Computed values

[DFT (r2SCAN)] NiCu2Al2, (0001) film, about 10 Å thick (on the ordered crystal's own axes), with Mn for the outermost Al: average DOS within approximately ±0.2 eV of the Fermi level = 0.757 states/eV per atom, spin polarisation of the electronic states near the Fermi level = -52.31 %, highest spin moment of any atom = 3.913 μB
[HISS] tetragonal InRu4Sc5 (P4/mmm): average DOS within approximately ±0.2 eV of the Fermi level = 0.410 states/eV per atom
[hybrid DFT (HSE06)] cubic MnRh2Sc (Fm-3m): average DOS within approximately ±0.2 eV of the Fermi level = 0.328 states/eV per atom, spin polarisation of the electronic states near the Fermi level = -11.31 %, highest spin moment of any atom = 4.251 μB
[optB88-vdW] orthorhombic Co3Ga2Ge2 (Immm), (100) surface plane, 9.7 Å thick: average DOS within approximately ±0.2 eV of the Fermi level = 0.763 states/eV per atom
[DFT (r2SCAN)] Ti2Co6B (Fm-3m), (111) surface, 8.4 Å film (remark: doubtful): average DOS within approximately ±0.2 eV of the Fermi level = 0.660 states/eV per atom, spin polarisation of the electronic states near the Fermi level = -51.91 %, highest spin moment of any atom = 1.387 μB
[DFT (PBEsol)] tetragonal Cu2LaZn4 (I4/mmm), (101) surface plane, 4.0 Å thick: average DOS within approximately ±0.2 eV of the Fermi level = 0.694 states/eV per atom
[DFT (PBEsol)] V2MoRu3 (P4/mmm): average DOS within approximately ±0.2 eV of the Fermi level = 1.043 states/eV per atom, arithmetic mean of the Voigt and Reuss shear moduli = 94.61 GPa, Young's modulus E in the Hill approximation = 255.2 GPa, elastic stiffness constant C11 = 404.2 GPa, elastic stiffness constant C12 = 200.4 GPa, elastic stiffness constant C13 = 236.8 GPa
[DFT (PBEsol)] Ir8Rh (I4/mmm), (100) surface, 12.2 Å film: average DOS within approximately ±0.2 eV of the Fermi level = 1.251 states/eV per atom